DFT results

AlN2Nb (space group P63/mmc, no. 194) by DFT (r2SCAN) => enthalpy of formation -1.40 eV/atom